First-principles data

cubic diamond (C), O-Mg pair (O(C)–Mg(C)), charge 0, spin 1, about Cs symmetry, nucleus: C with 3 C at 1.48 to 1.51 Å and 1 Mg at 1.83 Å, 3.23 Å from the atom with the most spin, mean of 2 alike | DD-PBE0 on HSE06 geometries (remark: the ground state is unsure) | A_iso(¹³C) 9.88 MHz | ¹³C anisotropic hyperfine parameter b (A∥ = a + 2b) 7.55 MHz | Voronoi spin population of the atom 0.119 electrons
monoclinic O2Zr (space group No. 14), C-C pair (C(O)–C(O)), charge -1, spin 1/2, on the O site with 4 Zr at a mean 2.21 Å and the O site with 3 Zr at a mean 2.09 Å, about C1 symmetry, nucleus: C with 1 C at 1.44 Å and 3 Zr at 2.17 to 2.26 Å, part of the defect and with the most spin | PBEsol on HSE06 geometries (remark: this charge is never the stable one) | A_iso(¹³C) 10.4 MHz | ¹³C anisotropic hyperfine parameter b (A∥ = a + 2b) 23.8 MHz | Voronoi spin population of the atom 0.305 electrons
4H-CSi, interstitial Ta atom (Ta(i)), 4H polytype, charge +2, spin 1/2, about Cs symmetry, nucleus: C with 3 Si at 1.84 to 1.93 Å and 1 Ta at 2.03 Å, 2.03 Å from the atom with the most spin | PBEsol on HSE06 geometries | A_iso(¹³C) -5.02 MHz | ¹³C anisotropic hyperfine parameter b (A∥ = a + 2b) 8.45 MHz | Voronoi spin population of the atom 0.090 electrons
ZB InP, vacancy-C pair (V(P)–C(P)), charge +1, spin 1/2, about Cs symmetry, nucleus: C with 4 In at 2.17 to 2.26 Å, part of the defect, 6.62 Å from the atom with the most spin | DD-PBE0 on HSE06 geometries (remark: this charge is never the stable one) | A_iso(¹³C) 0.44 MHz | ¹³C anisotropic hyperfine parameter b (A∥ = a + 2b) 0.69 MHz | Voronoi spin population of the atom 0.006 electrons
α-Al2O3 (space group No. 167), Cu-C pair (Cu(i)–C(O)), charge +1, spin 1, about C1 symmetry, nucleus: C with 1 Cu at 1.89 Å and 4 Al at 1.97 to 2.11 Å, part of the defect and with the most spin | r²SCAN on HSE06 geometries (remark: in a test radical the isotropic part was over 25% off the all-electron value) | A_iso(¹³C) 56.6 MHz | ¹³C anisotropic hyperfine parameter b (A∥ = a + 2b) 25.4 MHz
h-BN (space group P63/mmc), C on B's site next to N on B's site, at the measured lattice, charge 0, spin 1/2, about C1 symmetry, nucleus: C with 3 N at 1.28 to 1.42 Å, part of the defect, 2.89 Å from the atom with the most spin | DD-PBE0 on HSE06 geometries | A_iso(¹³C) 4.44 MHz | ¹³C anisotropic hyperfine parameter b (A∥ = a + 2b) 3.57 MHz | Voronoi spin population of the atom 0.032 electrons